* SnPtO4 (space group C2/m), sheet, 1 layer: HSE06+D3 energy of cleavage 0.38 J/m2